Calculated properties

We ran PBE on BiKO₂ (space group R-3m) and found that its mass density is 6.455 g cm⁻³, its mean NN distance is 2.546 angstrom, its lattice parameter a is 3.627 angstrom, its unit-cell parameter c is 18.98 angstrom and its mean distance between the oxygen site and the 6 closest atoms is 2.635 angstrom.